First-principles data

ordered SnAs0.8P0.2(001) surface [I4/mmm], 14.2 Å thin film by DFT (LDA) → work function 4.47 eV
Sc2Pd2Ga [Immm], (001) surface, 11.5 Å film by DFT-HSE06 → work function 2.75 eV
YO [R-3m], (11-20) surface, 10.7 Å film by DFT-PBEsol → work function 2.66 eV
A15 trichromium silicide by vdW-DF-C09 → density of states within about 0.4 eV of the Fermi level 0.673 states/eV per atom
Ta2NbCN2 [P3m1], (11-20) surface, 8.9 Å film by r2SCAN+SOC (remark: doubtful: it includes the strain energy of another functional's geometry) → surface energy 3.03 J/m2
ordered Zr0.75Ti0.25Te3 [Cm] by HSEsol (remark: doubtful: it includes the strain energy of another functional's geometry) → energy of mixing from ZrTe3 and TiTe3 in the P21/m structure 5.499 meV/atom
Rb2PdH6 [Fm-3m], V_H⁰ center, 36-atom supercell, referenced to the pure elements by MS-B86bl (remark: doubtful: it includes the strain energy of another functional's geometry) → formation energy 0.91 eV
NbRhAs2(100) surface [Pnma], 8.5 Å thin film by DFT-r2SCAN → mean distance to the nearest neighbour 2.470 Å, distance between the film's outermost nuclei 7.612 Å, shortest distance between two atoms 2.358 Å
CoPt3Ni3(11-20) surface [R3m], 5.3 Å thin film by DFT-r2SCAN → calculated band gap 0.00 eV
RbK2P(110) surface [Fm-3m], 8.4 Å thin film by MS1 → electron affinity 2.12 eV
VW3Rh8 [C2/m] by DFT-HSE06 → calculated band gap 0.00 eV
SrAu3Ag2 [P6/mmm], Cu_Au center, substitution level 1/18 by DFT-HSE06 → substitution energy 0.38 eV
SrAu4Sb [F-43m] by MS1 → density of states within about 0.4 eV of the Fermi level 0.343 states/eV per atom
Rb2ZrBrCl5 [I4mm] by DFT-PBEsol (remark: doubtful) → hole mass (harmonic mean over directions) 1.193 m_e
Ba6HfO8 [Fm-3m] by mBJ → calculated widest gap near the Fermi level 4.175 eV, calculated gap between filled and empty levels 4.175 eV
NiPd7Cu2Ag2 [P1] by EAM (force field) → bulk modulus 167 GPa
Rb2KOCl [Cmcm], V_Rb⁰ center, 30 atoms/cell by DFT-r2SCAN → largest shift of a host atom 0.345 Å
Ca2GeP2 [Cmc21], (100) surface, 7.6 Å film by r2SCAN+D3(BJ) → surface energy 0.97 J/m2
Sr5As3 [P63/mcm], Ge_As center, substitution level 1/12 by DFT-r2SCAN → density of states within about 0.4 eV of the Fermi level 0.240 states/eV per atom
CoCu5Al4(010) surface [C2/m], 7.9 Å thin film by DFT-r2SCAN → surface energy 1.49 J/m2
Mg2CdHgSe4 [P3m1], (11-20) surface, 10.7 Å film by HSEsol → ionization potential 6.23 eV
cesium tribromide [R-3m], S_Br center (2-fold site), substitution level 1/24 by PBEsol+D3 → net spin moment of the cell 1 μB, largest spin moment on one atom 0.664 μB
VWMoMn [F-43m], neutral Mo vacancy, 32-atom cell, from the pure elements by r2SCAN+rVV10 (remark: doubtful: the cells may be in different spin or electronic states, so their differences needn't come from the stated change) → formation energy 1.92 eV
Sc3IrO7 [C2221], V_O⁰ center (site 4 of 5), 44 atoms/cell by DFT-r2SCAN (remark: not the ground state) → mean outward shift of the defect site's first shell of neighbours 0.136 Å, largest shift of a host atom 0.463 Å